Compound	Space group	System	Theory	Remark	net spin moment [μ_B/atom]
orthorhombic PdSiV	Pnma	-	AM05	-	0.11
orthorhombic Cl2CrF	Immm	under biaxial strain of -1% in the (001) plane	vdW-DF-C09	-	0.75
monoclinic Cd2O8V3	C2/m	-	DFT-HSE06	-	0.23
tetragonal Ni2NpSi2	I4/mmm	under biaxial strain of +2.25% in the (110) plane	WC	-	0.00
Co2Cu7Sn3	P3m1	-	DFT-PBEsol	-	0.10
orthorhombic Na3O4Pu	Fmmm	-	PBEsol+SOC	-	0.33
WMn3Te8	R-3m	-	rev-vdW-DF2	-	0.75
tetragonal Au2Si2U	I4/mmm	-	v2-sregTM	-	0.00
orthorhombic CrNi5	Cmmm	-	MGGAC	-	0.83
cubic InMn4Zr	F-43m	moments aligned ↑↑↓↓	TASK	-	0.00
tetragonal Co2Hf2InIr2Sn	P-4m2	-	PBEsol+SOC	-	0.37
NbMo2Se4Te2	P-6m2	-	rev-vdW-DF2	-	0.06
orthorhombic Fe4Ni2PdPt	Cmmm	pressure: 10 GPa	TASK	-	1.78
NaCl-type erbium phosphide	-	-	WC	not the ground state; doubtful: the run may have ended in a false, metastable or unconverged electronic or spin state	1.39
cubic Cr4InNiSe8	F-43m	+0.75% [001] uniaxial strain	DFT-PBEsol	doubtful	0.78
trigonal AsCo2O6	P-31m	-	DFT-r2SCAN	-	0.11
orthorhombic FeMgPd6	Cmmm	-	DFT-r2SCAN	-	0.61
cubic NiPt7	Fm-3m	-	HSEsol	doubtful: the run may have ended in a false, metastable or unconverged electronic or spin state	0.52
tetragonal NiSiSm	I41md	-	DFT-HSE06	-	1.71
cubic AuMo2Se4	Fd-3m	-	DFT-HSE06	not the ground state	0.71
monoclinic Co2Ni3Pt2	C2/m	+2.4% [010] uniaxial strain	PBEsol+SOC	-	0.88
tetragonal AlFe2Ir2SnTi2	P-4m2	ε = -3% along [110], all other strain components zero	DFT-HSE06	-	0.13
trigonal F6Rb2Re	P-3m1	lattice fixed to that of K2ReF6	DFT-PBEsol	-	0.33
triclinic Al11Cr4	P-1	pressure: 4 GPa	DFT-PBEsol	doubtful: the cells may differ in a second way, such as a distortion that only some of them made, so their differences needn't come from the stated change	0.00
TlRhCrO6	P312	-	SOGGA	-	0.00
PbFe2F6	P-31m	-	r2SCAN+rVV10	-	0.89
tetragonal Cu2FeO8Ru	I-4	lattice fixed to that of FeRuAg2O8	DFT-PBEsol	-	0.10
tetragonal F5NiRb2	P4/mmm	AFM stacking of FM (001) layers	DFT-r2SCAN	-	0.00
rhombohedral Co3NiPt	R3m	ε = +1.5% along [010], all other strain components zero	DFT-HSE06	doubtful: the cell isn't fully relaxed	1.57
orthorhombic Al6Co5Pt	Cmmm	lattice fixed to that of PtRu5Al6	DFT-r2SCAN	-	0.27
rhombohedral C2Cr3N5Zr4	R3m	-	DFT-PBEsol	-	0.40
tetragonal AuFeRh	P4/nmm	-	DFT (LDA)	-	0.94